Simulation summary

N occupying the oxygen site in amorphous 1:4:1 In-Ga-Zn oxide, O site, originally CN = 3 with r(O–Ga) = 1.83, 1.87, 1.97 Å; HSE06 hybrid DFT (remark: a learned potential made the glass; not checked against measurements, and a related check on crystals missed; one site in one model); reaction energy of filling the O vacancy (negative if favourable) (from ½N2, charge 0 when empty and -1 when filled, Fermi level at the conduction band minimum): -0.70 eV; reaction energy of filling the O vacancy (negative if favourable) (from ½N2, charge +2 when empty and -1 when filled, Fermi level at the conduction band minimum): -1.39 eV
clean (111) surface of rhodium, adsorbed product of the step W(CO)5* → W(CO)4* + CO* (earlier: W(CO)6 dissociates at its bond to CO), coverage 1.01 × 10¹⁴ cm⁻²; r2SCAN on r2SCAN+rVV10 geometries (remark: the product may have lower forms); work function with the adsorbate: 5.72 eV
the gas-phase ligand exchange WH2Cp2 + AlH3 → WH3Cp + AlH2Cp; ωB97X-D3(BJ); Al-C distance (new bond in the second product): 2.23 Å; Al-C Mayer bond order (new bond in the second product): 1.88; Hirshfeld charge on the Al in the second product: 0.40 e
anatase TiO2 supercell of 16 formula units containing 1 substitutional Mg (Ti site) and 1 interstitial Mg, Pmm2 symmetry, lowest in energy of the configurations tested, relaxed at zero stress, axes as in ideal anatase (a ≤ b); r2SCAN+rVV10 (remark: this method missed its lab check; the cell is polar, so this may be a frozen ferroelectric's response); soft-mode frequency along a: 64 cm-1; soft-mode frequency along b: 176 cm-1; soft-mode frequency along c: 345 cm-1; soft-mode share of the ionic permittivity along a: 0.20; soft-mode share of the ionic permittivity along b: 0.13; soft-mode share of the ionic permittivity along c: 0.63